First-principles data

Q: What does DFT (PBEsol) give for the band of the antisymmetric deformation of CH3 bonded to C (mixed with the scissor of CH2 bonded to two C; 3 modes per cell) at the reacting site after the step N-H* + Si(nPr)(OMe)3 → N-Si(nPr)(OMe)2* + MeOH on NH2/NH-terminated β-Si3N4(0001) (6.0 NH2 nm⁻², 6.0 NH nm⁻²) (in-plane cell area of 1.5 nm²) (remark: not checked against measurements; the product may have lower forms)?
A: The infrared intensity per cell for polarization perpendicular to the surface is 6.2 km/mol.

Task: estimate the rev-vdW-DF2 result for the band of the bend of OH bonded to Hf and two La (the highest in wavenumber of 4 such; one mode per cell) at the reacting site after the step O-HfCl3* + H2O → O-HfCl2(OH)* + HCl (earlier: HfCl4 binds at O-H and loses Cl as HCl) on hydroxylated hexagonal La2O3(0001) at a coverage of 10.0 OH per nm² (in-plane cell area of 1.2 nm²) (remark: not checked against measurements; one of several forms of this termination; the product may have lower forms).
Answer: infrared intensity per cell for polarization perpendicular to the surface 75 km/mol

Q: What does rev-vdW-DF2 give for the band of the antisymmetric Si-H stretch of SiH2 bonded to two O (one mode per cell) at the reacting site after the step O-SiH2(NEt2)* + H2O → O-SiH2(OH)* + HNEt2 (earlier: SiH2(NEt2)2 binds at O-H and loses NEt2 as HNEt2) on a-InGaZnO4 terminated by OH at an areal density of 6.9 nm⁻² (in-plane cell area of 1.2 nm²) (remark: not checked against measurements; one small patch, and a learned potential made the glass; the product may have lower forms)?
A: The infrared intensity per cell for polarization perpendicular to the surface is 57 km/mol.

Task: estimate the DFT (PBEsol) result for the band of the Hf-Cl stretch of Cl bonded to Hf (the higher in wavenumber of 2 such; one mode per cell) at the reacting site after the step Ta-O-H* + HfCl4 → Ta-O-HfCl3* + HCl (earlier: TaCl5 binds at O-H and loses Cl as HCl, then H2O replaces the grafted group's Cl with OH, releasing HCl (four times)) on α-cristobalite SiO2(101) with 4.9 single silanols per nm² (1.6 nm² cell) (remark: not checked against measurements; the product may have lower forms; less sure, as it couples to atoms that were held).
Answer: infrared intensity per cell for polarization perpendicular to the surface 58 km/mol

Q: What does DFT (PBEsol) give for the band of the symmetric N-C stretch of CH3 bonded to N (mixed with the rock of CH3 bonded to N; one mode per cell) at the reacting site after the step Si-H* + Mo(NtBu)2(NMe2)2 → Si-Mo(NtBu)2(NMe2)* + HNMe2 on H–Si(100)(2×1) with one Si–H bond per dimer atom (in-plane cell area of 1.2 nm²) (remark: not checked against measurements; the product may have lower forms)?
A: The infrared intensity per cell for polarization perpendicular to the surface is 2.8 km/mol.

Task: estimate the rev-vdW-DF2 result for the band of the rock of CH3 bonded to N (mixed with the umbrella of CH3 bonded to Si; the highest in wavenumber of 3 such; one mode per cell) at the reacting site after the step SiMe3* → SiMe2* + Me* (earlier: SiMe3(NMe2) dissociates at its bond to NMe2) on Al(111) (clean) (in-plane cell area of 1.1 nm²) (remark: not checked against measurements; the product may have lower forms).
Answer: infrared intensity per cell for polarization perpendicular to the surface 0.9 km/mol

Q: What does rev-vdW-DF2 give for the band of the wag of CH2 bonded to C and Ru (the higher in wavenumber of 2 such; one mode per cell) at the reacting site after the step Ru(dmbd)(CO)3 → Ru(dmbd)(CO)2* + CO* (dmbd = 2,3-dimethylbutadiene) on Mo(110) (clean) (in-plane cell area of 1.1 nm²) (remark: not checked against measurements; the product may have lower forms)?
A: The infrared intensity per cell for polarization perpendicular to the surface is 0.2 km/mol.

Task: estimate the DFT (PBEsol) result for the band of the W-O stretch of O bonded to Hf and W (one mode per cell) at the reacting site after the step HfCl4 → HfCl3* + Cl* on bare monoclinic WO3 (001) slab (in-plane cell area of 1.1 nm²) (remark: not checked against measurements; the product may have lower forms; rough, from few k-points).
Answer: absolute IR intensity A per cell (E ∥ surface, both directions summed) 350 km/mol

Task: estimate the DFT (PBEsol) result for the band of the bend of GeH bonded to three Ge (2 modes per cell) at the reacting site after the step SiH4(g) → SiH3* + H* (at the two atoms of one dimer (bare Ge and bare Ge)) on otherwise Cl-covered Ge(001)-2×1 (2.6 nm² cell) (remark: not checked against measurements; the product may have lower forms; rough, from few k-points).
Answer: absolute IR intensity A per cell (E ∥ surface, both directions summed) 860 km/mol

Task: estimate the rev-vdW-DF2 result for the band of the Ga-N stretch of N bonded to three Ga and Hf (one mode per cell) at the reacting site after the step Hf(NMe2)4 → Hf(NMe2)3* + NMe2* on bare GaN(10-10) (1.0 nm² cell) (remark: not checked against measurements; the product may have lower forms).
Answer: infrared intensity per cell for polarization perpendicular to the surface 39 km/mol

Task: estimate the rev-vdW-DF2 result for the band of the bend of NH bonded to C and two Co (the 3rd highest in wavenumber of 3 such; one mode per cell) at the reacting site after the step aniline → NHPh* + H* (aniline dissociates at a bond to H) on Co(0001) (clean) (in-plane cell area of 0.8 nm²) (remark: not checked against measurements; the product may have lower forms).
Answer: infrared intensity per cell for polarization perpendicular to the surface 1.7 km/mol

Q: What does rev-vdW-DF2 give for the band of the Si-O stretch of O bonded to two Al and Si (one mode per cell) at the reacting site after the step O-H* + SiMe2(NMe2)2 → O-SiMe2(NMe2)* + HNMe2 on hydroxylated α-Al2O3(0001) surface with 15.3 bridging OH groups per nm² (in-plane cell area of 1.4 nm²) (remark: not checked against measurements; the product may have lower forms)?
A: The infrared intensity per cell for polarization perpendicular to the surface is 160 km/mol.

Task: estimate the rev-vdW-DF2 result for the band of the antisymmetric deformation of CH3 bonded to Al (mixed with the antisymmetric deformation of CH3 bonded to Al and Rh; 2 modes per cell) at the reacting site before the step Cl* + AlMe2* → AlMe2Cl (earlier: AlMe2Cl monomer dissociates at its bond to Cl) on Rh(111) (clean) (in-plane cell area of 1.0 nm²) (remark: not checked against measurements).
Answer: infrared intensity per cell for polarization perpendicular to the surface 0.0 km/mol

Q: What does r2SCAN+rVV10 give for the band of the rock of CH3 bonded to Si (mixed with the antisymmetric Si-C stretch of CH3 bonded to Si; the 2nd highest in wavenumber of 3 such; 2 modes per cell) at the reacting site after the step O-H* + SiMe3(NMe2) → O-SiMe3* + HNMe2 on 4H-SiC(0001) surface with each topmost Si atom terminated by one OH group (in-plane cell area of 1.0 nm²) (remark: not checked against measurements; an idealized termination; the product may have lower forms)?
A: The infrared intensity per cell for polarization perpendicular to the surface is 1.6 km/mol.

Q: What does DFT (PBEsol) give for the band of the O-H stretch of OH bonded to Si (3 modes per cell) at the reacting site before the step O-H* + SiMe3(NMe2) → O-SiMe3* + HNMe2 on Si0.5Ge0.5(100) with OH on the Si atom and H on the Ge atom of every dimer, alternating sides along the row (in-plane cell area of 1.2 nm²) (remark: not checked against measurements; one random arrangement of the alloy; rough, from few k-points)?
A: The absolute IR intensity A per cell (E ∥ surface, both directions summed) is 220 km/mol.

Task: estimate the r2SCAN+rVV10 result for the band of the Mo-O stretch of O bonded to Mo and Zr (one mode per cell) at the reacting site after the step O-H* + MoO2Cl2 → O-MoO2Cl* + HCl on hydroxylated (001) face of monoclinic-phase ZrO2 with bridge-bonded OH at an areal density of 7.5 nm⁻² (in-plane cell area of 1.1 nm²) (remark: not checked against measurements; the product may have lower forms).
Answer: infrared intensity per cell for polarization perpendicular to the surface 16 km/mol